First-principles data

VASP (PBE, k-mesh) gives SV in its neutral charge state with tin in the cap position in 3C-SiC subjected to a strain of (−2, −2, +2)% a zero-phonon line of 0.6513 eV, a radiative lifetime of 611 ns and a Stark dipole along z of -1.42 D.